First-principles data

The reaction LaCp3 → C15H14La* + H* (by C-H scission, on the surface's metal atoms; LaCp3 = tris(cyclopentadienyl)lanthanum) at a full inhibitor layer of aniline (bound by aniline → C6H6N* + ½ H2; 4.5 per nm²), less one molecule per cell, on pristine TiN(100) (lateral cell area 1.78 nm², under 10 Pa of gas) was studied in transition-state theory on r2SCAN+rVV10 (remark: not checked against measurements; other bonds change too; with estimated vibrations), where its decadic logarithm of the reverse reaction rate constant, k in s⁻¹, at 250 °C equals 12.7.